1. aluminum nitride, Li-Ge pair (LiAl–GeAl), charge 0, spin 1/2, about Cs symmetry, nucleus: Ge with 4 N at 1.82 to 1.89 Å, part of the defect, 4.93 Å from the atom with the most spin: r2SCAN on HSE06 geometries e²qQ/h of ⁷³Ge 21.0 MHz, Voronoi spin population of the atom 0.001 electrons
2. hexagonal germanium dioxide, Y-F pair (YGe–FO), charge +1, spin 1/2, about C1 symmetry, nucleus: Ge with 4 O at 1.73 to 1.74 Å, 4.41 Å from the atom with the most spin: r2SCAN on HSE06 geometries e²qQ/h of ⁷³Ge 6.53 MHz, Voronoi spin population of the atom 0.000 electrons
3. cubic Y2O3 (space group Ia-3), Ge on Y's site next to interstitial O, charge 0, spin 1/2, on the Y site with 6 O at a mean 2.28 Å, about C1 symmetry, nucleus: Ge with 4 O at 1.75 to 1.81 Å, part of the defect, 3.83 Å from the atom with the most spin: r2SCAN on HSE06 geometries (remark: this charge is never the stable one) e²qQ/h of ⁷³Ge 28.9 MHz, Voronoi spin population of the atom 0.011 electrons
4. hexagonal La2O3 (space group P-3m1), Ge on La's site next to N on O's site, charge +3, spin 1/2, on the O site with 4 La at a mean 2.39 Å, about C1 symmetry, nucleus: Ge with 3 O at 1.75 to 1.77 Å and 1 N at 1.91 Å, part of the defect, 1.91 Å from the atom with the most spin: PBEsol on HSE06 geometries e²qQ/h of ⁷³Ge 28.2 MHz, Voronoi spin population of the atom 0.003 electrons